gas-phase MoO$_{2}$Br$_{2}$···BH$_{3}$ adduct formed prior to ligand exchange to MoH(O)$_{2}$Br and BH$_{2}$Br, singlet by PBE0-D3(BJ)//ωB97X-D3(BJ) (remark: not checked against measurements) => H$_{rel}$ (298 K, separated reactants as zero) -95.7 kJ mol⁻¹
HN(CH$_{3}$)$_{2}$···cyclo[OSiH$_{2}$OSiH$_{2}$] reactant complex leading to CH$_{3}$N(CH$_{3}$)SiH$_{2}$OSiH$_{2}$OH in the gas phase, singlet; second reactant: a molecular model of a siloxane ring of two Si; surface modeled: silica by PBE0-D3(BJ)//ωB97X-D3(BJ) (remark: not checked against measurements) => H$_{rel}$ (298 K, separated reactants as zero) -68.0 kJ mol⁻¹
RhCl(PF3)2···H2O precursor complex on the gas-phase oxidative-addition pathway to RhH(OH)Cl(PF3)2, 2S+1 = 1 by r2SCAN-D4//ωB97X-D3(BJ) (remark: not checked against measurements) => H$_{rel}$ (298 K, separated reactants as zero) -104.0 kJ mol⁻¹
gas-phase TaF$_{5}$···SiH$_{2}$I$_{2}$ adduct formed prior to ligand exchange to TaF$_{4}$I and SiH$_{2}$FI, singlet by PBE0-D3(BJ)//ωB97X-D3(BJ) (remark: not checked against measurements) => H$_{rel}$ (298 K, separated reactants as zero) -24.4 kJ mol⁻¹
product complex of the gas-phase reaction HfCp2Cl2 + Si(OH)2(OSiH3)2 → Hf(OSi(OH)(OSiH3)2)CpCl2 + CpH, singlet; second reactant: a molecular model of a geminal silanol; surface modeled: silica by PBE0-D3(BJ)//ωB97X-D3(BJ) (remark: not checked against measurements) => H$_{rel}$ (298 K, separated reactants as zero) -57.0 kJ mol⁻¹
reactant complex of the gas-phase reaction Si(CH3)3(N(CH3)2) + Si(OH)3(Si(OH)3) → Si(CH3)3(Si(OH)3) + Si(OH)3(N(CH3)2), singlet; second reactant: a molecular model of an oxygen vacancy, which is an Si-Si bond; surface modeled: silica by r2SCAN-D4//ωB97X-D3(BJ) (remark: not checked against measurements) => H$_{rel}$ (298 K, separated reactants as zero) -50.0 kJ mol⁻¹
reactant complex of the gas-phase abstraction Ir(EtCp)(chd) + OH → Ir(cyclo[C(CHCH3)CHCHCHCH])(chd) + H2O, doublet; chd: 1,3-cyclohexadiene by PBE0-D3(BJ)//ωB97X-D3(BJ) (remark: not checked against measurements) => H$_{rel}$ (298 K, separated reactants as zero) -62.1 kJ mol⁻¹
reactant complex of the gas-phase protolysis MoO2Br2 + CH3CH(CH3)OH → MoO2(CH3CH(CH3)O)Br + HBr, singlet by ωB97M-V//ωB97X-D3(BJ) (remark: not checked against measurements) => H$_{rel}$ (298 K, separated reactants as zero) -53.4 kJ mol⁻¹
product complex for the gas-phase ligand-exchange reaction NbF$_{5}$ + SiH(CH$_{3}$)$_{3}$ → NbHF$_{4}$ + SiF(CH$_{3}$)$_{3}$, singlet by PBE0-D3(BJ)//ωB97X-D3(BJ) (remark: not checked against measurements) => H$_{rel}$ (298 K, separated reactants as zero) -23.6 kJ mol⁻¹
entrance-channel complex of the gas-phase HfCl$_{4}$ + SiH$_{3}$ → HfCl$_{3}$ + SiH$_{3}$Cl abstraction, doublet by PBE0-D3(BJ)//ωB97X-D3(BJ) (remark: not checked against measurements; strong spin-orbit coupling is left out) => H$_{rel}$ (298 K, separated reactants as zero) -28.1 kJ mol⁻¹
the reactant complex of the gas-phase oxygen transfer Ir(acac)(CO) + N2O → IrO(acac)(CO) + N2, singlet; acac: acetylacetonate by ωB97M-V//ωB97X-D3(BJ) (remark: not checked against measurements; strong spin-orbit coupling is left out) => H$_{rel}$ (298 K, separated reactants as zero) -89.0 kJ mol⁻¹
the reactant complex of the gas-phase ligand exchange WH2Cp2 + AlCl3 → WHCp2Cl + AlHCl2, singlet by ωB97M-V//ωB97X-D3(BJ) (remark: not checked against measurements) => H$_{rel}$ (298 K, separated reactants as zero) -153.7 kJ mol⁻¹
reactant complex (RC) of the protolysis Al(CH$_{3}$)$_{2}$Cl(g) + N$_{2}$H$_{4}$(g) → Al(NH$_{2}$NH)(CH$_{3}$)$_{2}$(g) + HCl(g), singlet by r2SCAN-D4//ωB97X-D3(BJ) (remark: not checked against measurements) => H$_{rel}$ (298 K, separated reactants as zero) -125.6 kJ mol⁻¹
product complex of the gas-phase reaction Ru(C2H5)Cp(CO)2 + SiH(NH2)3 → RuH(C2H5)(CO)2 + Si(NH2)3(cyclo[CHCHCHCHCH]), singlet; second reactant: a molecular model of a hydride on nitride; surface modeled: silicon nitride by r2SCAN-D4//ωB97X-D3(BJ) (remark: not checked against measurements) => H$_{rel}$ (298 K, separated reactants as zero) 103.2 kJ mol⁻¹
product complex of the gas-phase protolysis Mo(CH2CHCH2)Cp(CO)2 + CH3OH → Mo(CH2CHCH2)(CH3O)(CO)2 + CpH, singlet by ωB97M-V//ωB97X-D3(BJ) (remark: not checked against measurements) => H$_{rel}$ (298 K, separated reactants as zero) 127.9 kJ mol⁻¹
intermediate of the gas-phase ligand exchange Ni(tmeda)Cl2 + BH3 → NiH(tmeda)Cl + BH2Cl, triplet, with both the old and the new bonds; tmeda: tetramethylethylenediamine by ωB97M-V//ωB97X-D3(BJ) (ωB97X-V for some structures) (remark: not checked against measurements) => H$_{rel}$ (298 K, separated reactants as zero) -86.9 kJ mol⁻¹
pre-reactive complex for HfCl$_{4}$ + Si(OOH)(OSiH$_{3}$)$_{3}$ → Hf(OOSi(OSiH$_{3}$)$_{3}$)Cl$_{3}$ + HCl (gas phase), singlet; second reactant: a molecular model of a hydroperoxide; surface modeled: silica by PW6B95-D3(BJ)//ωB97X-D3(BJ) (remark: not checked against measurements) => H$_{rel}$ (298 K, separated reactants as zero) -89.4 kJ mol⁻¹
pre-reactive complex in the gas-phase insertion reaction of NbCl$_{5}$ with SiF$_{2}$ to give Nb(SiClF$_{2}$)Cl$_{4}$, singlet by PBE0-D3(BJ)//ωB97X-D3(BJ) (remark: not checked against measurements) => H$_{rel}$ (298 K, separated reactants as zero) -35.1 kJ mol⁻¹
entrance-channel complex of the gas-phase PtCl2(CO)2 + SiH3 → PtCl(CO)2 + SiH3Cl abstraction, 2S+1 = 2 by r2SCAN-D4//ωB97X-D3(BJ) (remark: not checked against measurements; strong spin-orbit coupling is left out) => H$_{rel}$ (298 K, separated reactants as zero) -52.2 kJ mol⁻¹
reactant complex (RC) for MoOF$_{4}$ + Si(OH)$_{2}$(OSiH$_{3}$)$_{2}$ → Mo(OSi(OH)(OSiH$_{3}$)$_{2}$)(OH)F$_{4}$ (gas phase), singlet; second reactant: a molecular model of a geminal silanol; surface modeled: silica by r2SCAN-D4//ωB97X-D3(BJ) (remark: not checked against measurements) => H$_{rel}$ (298 K, separated reactants as zero) -36.7 kJ mol⁻¹
reaction intermediate of AlCl3 + BH3 → AlHCl2 + BH2Cl (ligand exchange, gas phase), singlet state, after bond formation but before bond cleavage by PW6B95-D3(BJ)//ωB97X-D3(BJ) (remark: not checked against measurements) => H$_{rel}$ (298 K, separated reactants as zero) -87.5 kJ mol⁻¹
the reactant complex of the gas-phase oxidative addition NbCp(CO)3 + NH3 → NbH(NH2)Cp(CO)3, singlet by r2SCAN-D4//ωB97X-D3(BJ) (remark: not checked against measurements) => H$_{rel}$ (298 K, separated reactants as zero) -123.2 kJ mol⁻¹
product complex of the gas-phase ligand exchange SiH2Cl2 + Al(N(CH3)2)3 → SiH2ClN(CH3)2 + Al(N(CH3)2)2Cl, singlet by r2SCAN-D4//ωB97X-D3(BJ) (remark: not checked against measurements) => H$_{rel}$ (298 K, separated reactants as zero) -179.6 kJ mol⁻¹
the reactant complex of the gas-phase ligand exchange Si(CH3)3(N(CH3)2) + SiH2Cl2 → SiCl(CH3)3 + SiH2ClN(CH3)2, singlet by PW6B95-D3(BJ)//ωB97X-D3(BJ) (remark: not checked against measurements) => H$_{rel}$ (298 K, separated reactants as zero) -23.2 kJ mol⁻¹